Simulation summary

Y3ScPt12 (P4/mmm)
functional: PBEsol
mean density of states in a window of roughly ±0.4 eV centred on EF: 0.623 states/eV per atom

V4W3 (#139), neutral tungsten-site vacancy (14-fold site), 35-site supercell
functional: HSE06
mean density of states in a window of roughly ±0.4 eV centred on EF: 0.876 states/eV per atom